Within harmonic transition-state theory on optB88-vdW//rev-vdW-DF2, the reaction Ru(Me-amd)* + O* → Ru(CH3NC(CH3)NCH2)* + OH* on Ru(10-15) (Me-amd: N,N'-dimethylacetamidinate) (remark: the same calculation in rev-vdW-DF2 missed its lab check on barriers) is found to have a log10 of the site-normalized forward rate constant in s⁻¹ at unit coverages, 200 °C of -3.1, a log10 of the site-normalized forward rate constant in s⁻¹ at unit coverages, 300 °C of -0.3, a log10 of the site-normalized forward rate constant in s⁻¹ at unit coverages, 400 °C of 1.7 and a log10 of the backward rate constant in site⁻¹ s⁻¹ at 300 °C and unit coverages of 0.3.
SiH3N(CH3)2(ads) → SiH2N(CH3)2(ads) + H(ads) on CoSi(100) with mixed Co/Si termination was studied in harmonic transition-state theory on rev-vdW-DF2 (remark: this method missed its lab check on barriers; it probably has a faster way to split), where its 200 °C forward rate constant, log10(k/s⁻¹) equals 12.8, its 300 °C forward rate constant, log10(k/s⁻¹) equals 12.9, its 400 °C forward rate constant, log10(k/s⁻¹) equals 12.9, its log10 of the backward rate constant in site⁻¹ s⁻¹ at 300 °C and unit coverages equals 10.9 and its log10 of the reactive sticking probability at 300 °C equals 0.0.
the reaction CF3CO* → CF3* + CO* on Rh(111) precovered with 4.0 I per nm² (1.01 nm² cell) was studied in harmonic transition-state theory on r2SCAN+rVV10//rev-vdW-DF2 (remark: the same calculation in rev-vdW-DF2 missed its lab check on clean surfaces' barriers; the slab's lower magnetic state isn't used), where its 200 °C forward rate constant, log10(k/s⁻¹) equals -1.8, its 300 °C forward rate constant, log10(k/s⁻¹) equals 0.9, its 400 °C forward rate constant, log10(k/s⁻¹) equals 2.8 and its log10 of the backward rate constant in site⁻¹ s⁻¹ at 300 °C and unit coverages equals -8.7.
Within harmonic transition-state theory on rev-vdW-DF2, dissociation of adsorbed SiCl2OC(CH3)(CHC(CH3)(O)) into adsorbed acetylacetonate (acac) and adsorbed SiCl2 on the Ni/Si-terminated (111) surface of NiSi (acac: acetylacetonate) (remark: this method missed its lab check on barriers; the surface itself rearranges) is found to have a 200 °C forward rate constant, log10(k/s⁻¹) of 2.7, a 300 °C forward rate constant, log10(k/s⁻¹) of 4.7 and a 400 °C forward rate constant, log10(k/s⁻¹) of 6.1.
Within harmonic transition-state theory on optB88-vdW//rev-vdW-DF2, the reaction SiH* → H* + Si* on Si-terminated ZrSi2(021) (axes c < a < b) (remark: the same calculation in rev-vdW-DF2 missed its lab check on barriers) is found to have a 200 °C forward rate constant, log10(k/s⁻¹) of 8.2, a 300 °C forward rate constant, log10(k/s⁻¹) of 9.1, a 400 °C forward rate constant, log10(k/s⁻¹) of 9.7 and a log10 of the backward rate constant in site⁻¹ s⁻¹ at 300 °C and unit coverages of 7.0.
Within harmonic transition-state theory on r2SCAN+rVV10//rev-vdW-DF2, the conversion of adsorbed Ir(C2H5)Cl2 and adsorbed hydrogen into adsorbed IrCl2 and adsorbed C2H6 on Ir(111) (remark: the same calculation in rev-vdW-DF2 missed its lab check on barriers) is found to have a log10 of the site-normalized forward rate constant in s⁻¹ at unit coverages, 200 °C of 5.0, a log10 of the site-normalized forward rate constant in s⁻¹ at unit coverages, 300 °C of 6.4 and a log10 of the site-normalized forward rate constant in s⁻¹ at unit coverages, 400 °C of 7.4.
the reaction of adsorbed TaF5 with adsorbed H to form adsorbed TaF4 and adsorbed HF on the Si-terminated (10-12) facet of TaSi2 was studied in harmonic transition-state theory on RPBE//rev-vdW-DF2 (remark: the barrier may be too low, as DFT didn't follow the whole path), where its log10 of the site-normalized forward rate constant in s⁻¹ at unit coverages, 200 °C equals -3.9, its log10 of the site-normalized forward rate constant in s⁻¹ at unit coverages, 300 °C equals -1.0, its log10 of the site-normalized forward rate constant in s⁻¹ at unit coverages, 400 °C equals 1.1 and its log10 of the backward rate constant in site⁻¹ s⁻¹ at 300 °C and unit coverages equals 5.6.
the reaction SiBrI* → SiBr* + I* on Si-terminated hexagonal MoSi2(10-11) was studied in harmonic transition-state theory on r2SCAN+rVV10//rev-vdW-DF2 (remark: the same calculation in rev-vdW-DF2 missed its lab check on barriers; the surface itself rearranges; the saddle has no imaginary mode on a rigid slab; the barrier may be too low, as DFT didn't follow the whole path), where its 200 °C forward rate constant, log10(k/s⁻¹) equals 9.7, its 300 °C forward rate constant, log10(k/s⁻¹) equals 10.3, its 400 °C forward rate constant, log10(k/s⁻¹) equals 10.6 and its log10 of the backward rate constant in site⁻¹ s⁻¹ at 300 °C and unit coverages equals 4.2.
surface decomposition of SiBrI* to SiBr* + I* on the Si termination of tetragonal-phase WSi2(112) was studied in harmonic transition-state theory on RPBE//rev-vdW-DF2 (remark: the saddle is mainly another motion than the bond's breaking), where its 200 °C forward rate constant, log10(k/s⁻¹) equals 11.5, its 300 °C forward rate constant, log10(k/s⁻¹) equals 11.6, its 400 °C forward rate constant, log10(k/s⁻¹) equals 11.7 and its log10 of the backward rate constant in site⁻¹ s⁻¹ at 300 °C and unit coverages equals 7.8.
Within harmonic transition-state theory on optB88-vdW//rev-vdW-DF2, the reaction Ta(N(CH3)2)* → Ta* + N(CH3)2* on N-terminated ε-TaN(10-11) (remark: the same calculation in rev-vdW-DF2 missed its lab check on barriers) is found to have a 200 °C forward rate constant, log10(k/s⁻¹) of 1.4, a 300 °C forward rate constant, log10(k/s⁻¹) of 3.2, a 400 °C forward rate constant, log10(k/s⁻¹) of 4.4 and a log10 of the backward rate constant in site⁻¹ s⁻¹ at 300 °C and unit coverages of 7.1.
Within harmonic transition-state theory on RPBE//rev-vdW-DF2, the reaction CH2C* → CHC* + H* on Si-terminated HfSi(210) (axes b < c < a) is found to have a 200 °C forward rate constant, log10(k/s⁻¹) of 1.6, a 300 °C forward rate constant, log10(k/s⁻¹) of 3.5, a 400 °C forward rate constant, log10(k/s⁻¹) of 4.9 and a log10 of the backward rate constant in site⁻¹ s⁻¹ at 300 °C and unit coverages of 9.1.
the reaction Mo((CH3)3CN)2(N(CH3)2)2* → Mo((CH3)3CN)2(CH3NCH2)(N(CH3)2)* + H* on Mo(111) was studied in harmonic transition-state theory on RPBE//rev-vdW-DF2, where its 200 °C forward rate constant, log10(k/s⁻¹) equals 12.2, its 300 °C forward rate constant, log10(k/s⁻¹) equals 12.3, its 400 °C forward rate constant, log10(k/s⁻¹) equals 12.4, its log10 of the backward rate constant in site⁻¹ s⁻¹ at 300 °C and unit coverages equals 4.6 and its log10 of the reactive sticking probability at 300 °C equals -8.7.